Calculations on Ga2SiO5 in No. 36 with r2SCAN meta-GGA yield a mass density of 3.81 g/cm^3, an E_hull (compound itself excluded from the hull) of 95 meV per atom and an E_coh per atom of 5.41 eV per atom.
With r2SCAN+rVV10, we obtain for HgReO3 in No. 11 a mass density of 8.22 g/cm^3, an E_hull (compound itself excluded from the hull) of 213 meV per atom, an E_coh per atom of 4.67 eV per atom and a density of states at the Fermi level of 0.28 per eV per atom.
Calculations on V2Mn3C3 in No. 166 (without spin polarization) with r2SCAN meta-GGA yield a mass density of 6.75 g/cm^3, an E_coh per atom of 5.26 eV per atom and a density of states at the Fermi level of 0.858 per eV per atom.
With DFT (PBEsol), we obtain for Mn2B5 in No. 12 a mass density of 5.24 g/cm^3, an E_hull (compound itself excluded from the hull) of 17 meV per atom and a density of states at the Fermi level of 0.25 per eV per atom.
With r2SCAN+rVV10, we obtain for Zr2As2Te in No. 10 (without spin polarization) a mass density of 6.19 g/cm^3, an E_coh per atom of 5.19 eV per atom and a density of states at the Fermi level of 0.243 per eV per atom.
Calculations on TiNbSn2 in Pmm2 with r2SCAN meta-GGA yield a mass density of 7.74 g/cm^3, an E_hull (compound itself excluded from the hull) of 21 meV per atom, an E_coh per atom of 4.66 eV per atom and a density of states at the Fermi level of 0.34 per eV per atom.
With r2SCAN meta-GGA, we obtain for Au2IrO3 in No. 31 a mass density of 12.31 g/cm^3, an E_hull (compound itself excluded from the hull) of 48 meV per atom, an E_coh per atom of 4.21 eV per atom and a density of states at the Fermi level of 0.32 per eV per atom.
With r2SCAN+U+rVV10, we obtain for LiCu2AsO4 in No. 121 a mass density of 5.01 g/cm^3.